| formula | system | functional | remark | result |
|---|---|---|---|---|
| (101)-oriented alpha-cristobalite SiO2 with 4.9 Q3 Si-OH surface sites per nm² | band of the antisymmetric Si-H stretch of SiH3 bonded to O (one mode per cell) at the reacting site after the step Hf-O-H* + SiH3(NiPr2) → Hf-O-SiH3* + HNiPr2 (earlier: HfCl4 binds at O-H and loses Cl as HCl, then H2O replaces the grafted group's Cl with OH, releasing HCl (three times)), lateral cell size 1.6 nm² | rev-vdW-DF2 | such values missed their lab check in r2SCAN+rVV10; the product may have lower forms | harm. freq. 2150 cm⁻¹ |
| first intermediate in the aqueous oxidation of the Ge-Sn bond of GeF3-SnH3 (a cluster model of GeSn) by peracetic acid | 3 further explicit waters, etchant at 1 mol/L, multistep oxidation; at this point: with the bond whole | ωB97M-V/SMD//B3LYP-D4 | - | WBI(Ge–Sn_leaving) 0.46; IAO net charge q(Ge) of the central atom 1.18 e; IAO-derived partial atomic charge on the Sn being displaced 0.85 e |